Compound & Space group & System & Theory & Remark & Result \\
\hline
dizinc stannate & No. 91 & point defect Mo$_\text{Zn}$, on the 4a site with 6 O neighbours at a mean 2.13 Å & DD-RSH-CAM & - & distance from the Mo atom to its nearest neighbour, O (charge +1) 2.09 Å; displacement of the Mo atom from the lattice site (charge +1) 0.08 Å \\
baddeleyite-type hafnium(IV) oxide & - & Nb$_\text{Hf}$-H$_\text{i}$, in its lowest form at each charge & DFT (r2SCAN) & not checked against measurements & relaxation volume (charge 0) -1.4 Å³; slope of the formation energy with tensile biaxial strain in the (001) plane (charge 0) -25 meV/%; slope of the formation energy with tensile strain under uniaxial stress along [100] (charge 0) 1 meV/% \\
a-GaZnO (Ga:Zn = 1:2) & - & Ga atom (bonded to 4 O; 2.86 Å from the defect) at an O vacancy holding one H (charge -1; as H on metal; the missing O was bonded to 1 Ga and 2 Zn; nearest metals Zn at 1.5 Å, Ga at 1.6 Å, Zn at 1.9 Å, Ga at 3.2 Å and Zn at 3.2 Å) & HSE06 on r²SCAN geometries & such values missed their lab check; a learned potential made the glass; metals trap two of the electrons, and in HSE06 such forms are almost never as stable as charge +1 & quadrupole coupling C_Q of ⁷¹Ga 8.1 MHz \\
the reaction CH3CH2CH2CH3* → CH3CH2CH2CH2* + H* on Al/Ru-terminated RuAl(110) & - & - & r²SCAN+rVV10//rev-vdW-DF2 & the same calculation in rev-vdW-DF2 missed its lab check; the slab's lower magnetic state isn't used & activation barrier from the adsorbed reactant 0.62 eV; energy of the transition state relative to the gas-phase reactant -0.12 eV \\
Y_W substitutional defect in amorphous Ni$_{55}$W$_{45}$ & - & mean over sites & PBEsol on r²SCAN geometries & not checked against measurements; a learned potential made the glass; only 1 site gave a value; sites were chosen for an easy hop of the host's atom & binding energy to a neighbouring W vacancy (positive if they attract) 0.81 eV \\
Si$_{3}$H$_{8}$ on Co/Si-terminated CoSi(100) in the presence of preadsorbed silicon (13.7 × 10¹⁴ atoms/cm²) & - & 1.17 nm² cell & optB88-vdW//rev-vdW-DF2 & the same calculation in rev-vdW-DF2 missed its lab check on clean surfaces; an adsorbate has partly split; an adsorbed state may be short-lived; it may split as it lands; it binds differently on the clean surface & change in adsorption energy from the clean surface (positive if weaker) 2.47 eV \\
a-La$_{2}$Si$_{2}$O$_{7}$ & - & reaction Si-O + HBr → Si-Br + H-O of one molecule with one Si-O bond, at one 1.68 Å bond picked for a low transition state, with the attacked Si bonded to 4 O, and the leaving O to 2 Si and 1 La at angles of 115° and 122° to the bond, before the molecule comes & r²SCAN+rVV10 & a learned potential made the glass & Bader charge of the attacked Si 3.21 e; Bader charge of the leaving O -1.65 e \\
clean C54-TiSi$_{2}$(001) & - & surface Si atom (bonded to H, Si and 4 Ti, and to Al of the adsorbate; 0.1 Å above the adsorbate-free surface's top heavy atom) beside reacted AlHMe2 (split into C2H6Al (on Si and Ti) and H (on Si and Ti)), coverage 0.64 per nm² & PBEsol ΔSCF on r²SCAN+rVV10 geometries & its lab check passed, but had no case like this; the thin slab distorts; the surface is metastable, as it has a lower form; other products may be lower & core-level Si 2p3/2 binding energy (from the Fermi level, calibrated to one measured line) 99.41 eV; core-level Si 2p3/2 binding-energy shift (relative to the substrate's own line) 0.25 eV \\
In on As's site near the interface of HfO2 on In-terminated InAs(001) & - & 5.0 Å into the InAs from interface 2, the lower cation-terminated (001) face of InAs against HfO2, at a site bonded to 4 In & hybrid DFT (HSE06) & one site in one model; includes a wider rearrangement of the stack; this method missed its lab check & effective correlation energy U (charge +2) 0.11 eV \\
In-Ga-Zn oxide (amorphous, 1:4:1 metal atomic ratio) & - & Ga atom (bonded to 5 O at 1.81 to 2.07 Å), defect-free, quenched sample 7 & r²SCAN with semicore states & such values missed their lab check; a learned potential made the glass & quadrupole coupling C_Q of ⁷¹Ga -25.2 MHz \\
bare amorphous Al2O3 & - & one impact of a neutral 50 eV Ar atom, incident along the normal, on a line that passes 0.79 Å from O 0.6 Å below the top and 0.88 Å from Al 1.2 Å below the top, slab at 0 K & RPBE on r²SCAN geometries & not checked against measurements; one trajectory, not a mean; a learned potential made the glass & lasting energy change (of the relaxed slab and whatever left it, at rest, over the untouched slab and the free projectile) 1.89 eV \\
wolfram & No. 229 & Y diffusion by exchange with a vacancy, on W's site, paired with a vacancy of W & PBEsol on r²SCAN geometries & not checked against measurements & migration barrier (in all three dimensions) 1.98 eV; top of the highest hop in which the guest moves (above the lowest guest-vacancy pair) 0.45 eV; solute-vacancy binding energy (positive if they attract) 0.54 eV \\
zirconium(IV) silicate & No. 141 & point defect H$_\text{i}$, charge 0, spin 1/2, about C1 symmetry, nucleus: O with 1 H at 0.99 Å, 1 Si at 1.69 Å and 2 Zr at 2.32 to 2.46 Å, 2.32 Å from the atom with the most spin & DD-PBE0 on HSE06 geometries & this charge is never the stable one & isotropic ¹⁷O hyperfine coupling a 5.25 MHz; axial ¹⁷O hyperfine coupling b (A∥ = a + 2b) -0.95 MHz; quadrupole coupling eQVzz/h of ¹⁷O -5.87 MHz; net spin on the atom (in its Voronoi cell) 0.027 electrons \\
missing nitrogen atom near the interface of Al$_{0.5}$Ga$_{0.5}$N coherently grown on GaN(0001) & - & 4.2 Å into the GaN from interface 1, the Ga face, (0001), of GaN against Al0.5Ga0.5N, at a site bonded to 4 Ga & hybrid DFT (HSE06) & one site in one model; this method missed its lab check & vertical level above valence band of GaN (charge +1 to 0) 3.76 eV; relaxation energy after the vertical transition (charge +1 to 0) 0.66 eV; vertical level above valence band of GaN (charge 0 to +1) 2.29 eV; relaxation energy after the vertical transition (charge 0 to +1) 0.82 eV; mass-weighted displacement ΔQ between the charge states (+1/0) 3.2 amu^½ Å \\
amorphous In-Ga-Zn oxide (In:Ga:Zn = 5:1:6) & - & Ga atom (bonded to 4 O; 3.52 Å from the defect) at an O vacancy holding one H (charge +1; as H on metal; the missing O was bonded to 3 In; nearest metals In at 2.1 Å, In at 2.3 Å, In at 2.5 Å, Zn at 3.4 Å and In at 3.5 Å) & DFT (r2SCAN) & such values missed their lab check; a learned potential made the glass & quadrupole coupling C_Q of ⁷¹Ga 27.1 MHz; field-gradient asymmetry η 0.36 \\
hexagonal La$_{2}$O$_{3}$ with a bare (0001) surface & - & Cl atom (in Cl3Si; bonded to Si, and to La of the surface; one of 3 alike) of reacted SiCl4 (split into Cl3Si (on La and O) and Cl (on La)), coverage 0.83 per nm² & PBEsol ΔSCF on r²SCAN+rVV10 geometries & not checked against measurements; other products may be lower; a little less sure, as it converged slowly & core-level Cl 2p3/2 binding-energy shift (relative to Cl bonded to Si in gaseous SiCl4) -1.45 eV \\
rhodium aluminide & No. 221 & bound He–vacancy pair, with the vacancy on the Rh site, & PBEsol on rescaled r²SCAN geometries & not checked against measurements & log10 of the vacancies per host atom needed to trap half of the He (100 °C) -53.0; log10 of the vacancies per host atom needed to trap half of the He (400 °C) -29.0; log10 of the vacancies per host atom needed to trap half of the He (800 °C) -17.9 \\
a-GaZnO (Ga:Zn = 1:5) & - & O atom (neighbours Zn at 1.92 Å (which has 4 O), Zn at 1.96 Å (4 O), Zn at 1.96 Å (4 O), Zn at 2.00 Å (4 O)), defect-free, quenched sample 7, 1 eV broadening, energy scale calibrated to ZnO's measured peak & LAK with a full core hole on r²SCAN geometries & not checked against measurements; a learned potential made the glass & peak cross-section of the O K-edge absorption (1st of 4 peaks) 0.91 Mb; peak cross-section of the O K-edge absorption (2nd of 4 peaks) 1.07 Mb; peak cross-section of the O K-edge absorption (3rd of 4 peaks) 0.46 Mb; peak cross-section of the O K-edge absorption (4th of 4 peaks) 0.43 Mb \\
α-GeSe & Pnma & gadolinium-for-germanium substitution & r²SCAN+rVV10 & - & distance from the Gd atom to its nearest neighbour, Se (charge +1) 2.89 Å; displacement of the Gd atom from the lattice site (charge +1) 0.65 Å \\
O$_{2}$ adsorbate on a clean TaC(100) substrate & - & coverage 0.78 per nm², reacted: split into 2 × O (on Ta), 1 O-O bond opened & RPBE & the same calculation in r2SCAN+rVV10 missed its lab check; other products may be lower & reactive adsorption energy from the gas (negative if exothermic) -5.63 eV \\
reduced-density amorphous InGaZnO$_{4}$ (ρ = 5.53 g cm⁻³) & - & In atom (bonded to 6 O; 3.68 Å from the defect) at an O vacancy holding two H (charge 0; as two H on metals; the missing O was bonded to 3 In and 1 Ga; nearest metals Ga at 1.9 Å, In at 2.3 Å, In at 2.4 Å, In at 2.8 Å and Zn at 3.3 Å) & LAK on r²SCAN geometries & such values missed their lab check, which had only other elements; a learned potential made the glass; includes a lasting rearrangement of the glass & quadrupole coupling C_Q of ¹¹⁵In -202 MHz \\
Fe adatom on Rh(110) & - & - & r²SCAN+rVV10 & this method missed its lab check on metal adatoms; the slab's magnetism may be an artefact & adsorption energy from the free atom (negative if bound) -4.951 eV \\
Pca2_1 ZrO$_{2}$:(La,Sc) with 3.12% La and 3.12% Sc on the cation sublattice and 1.56% charge-compensating V_O on the O sublattice & - & stress-free, one quasi-random Zr30LaScO63 cell, single domain, axis 1 the long one and 3 along the polarization as counted from fluorite & r²SCAN+rVV10 & not checked against measurements & piezoelectric constant d33 -2.7 pm/V; piezoelectric constant d31 -1.9 pm/V; piezoelectric constant d32 -4.0 pm/V; piezoelectric constant d15 -3.0 pm/V; piezoelectric constant d24 7.7 pm/V; piezoelectric constant d33,f of a clamped film (along c) -4.60 pm/V \\
SiH$_{3}$SiH$_{2}$SiH$_{2}$* dissociation into SiH$_{2}$SiH$_{2}$* and SiH$_{3}$* on the Co/Si-terminated CoSi$_{2}$(110) surface & - & - & harmonic transition-state theory on RPBE//rev-vdW-DF2 & a bond is so stretched that an adsorbate may be little more than its pieces; the barrier may be far too high, as the path may not begin at the reactant's lowest pose; no saddle, as the path falls straight to the products & log10 of the forward rate constant in s⁻¹ (200 °C) 6.6; log10 of the forward rate constant in s⁻¹ (300 °C) 7.6; log10 of the forward rate constant in s⁻¹ (400 °C) 8.3 \\